Simulation summary

| crystal | space group | system | functional | remark | result |
|---|---|---|---|---|---|
| low quartz (SiO$_2$) | - | Si vacancy paired with the O vacancy (V$_{Si}$–V$_{O}$) | PBE0 | v_O–v_Si(-2) may not be converged; v_O–v_Si(-4) may not be converged | (-2/-4) defect level above the top of the valence band 8.16 eV |
| Ga4Sb3As | I-42m | interstitial H | r2SCAN+rVV10 with HSE06 band edges | - | (+1/-1) defect level above the top of the valence band 0.45 eV; (+1/-1) defect level below the bottom of the conduction band 0.42 eV |
| AgMoO$_6$P | P2$_1$/c, monoclinic | Nb at the Mo position (Nb$_{Mo}$), Wyckoff 4e, x = 0.38, y = 0.6, z = 0.13 | DD-RSH-CAM | further charges may be stable | (+1/0) defect level above the top of the valence band 1.80 eV; (+1/0) defect level below the bottom of the conduction band 3.02 eV; (0/-1) defect level above the top of the valence band 1.88 eV; (0/-1) defect level below the bottom of the conduction band 2.95 eV |
| ordered CdTe$_{0.875}$Se$_{0.125}$ | F$\bar{4}$3m, cubic | F at the Se position (F$_{Se}$) | r2SCAN+rVV10 with HSE06 band edges | - | (+1/-1) defect level above the top of the valence band 1.12 eV; (+1/-1) defect level below the bottom of the conduction band 0.27 eV |